{"formula": "Fe4Co3", "case": "film, in (001) orientation,, ~10 Å thick ({100} of the parent cubic lattice), outermost Fe replaced by Ru", "xc": "PBEsol", "work function [eV]": 4.87}
{"formula": "CdHg2ZnS4", "sg": "I-42m", "case": "(100) surface, 8.6 Å film", "xc": "HISS+SOC", "theoretical smallest direct gap [eV]": 2.404}